We ran PET-OMat-S (machine-learned potential) on rhombohedral AlRh3Ca2 (R-3m) and found that its volume is 18.2 Å^3/atom.